* Au4PbSnP4 in Amm2, under 4 GPa pressure: PBE D(E_F) 0.343 states/eV per atom
* RbYF4 in R-3m: PET-MAD-S 1.6+D3(BJ) (machine-learned potential) atomic volume 16.7 Å³ per atom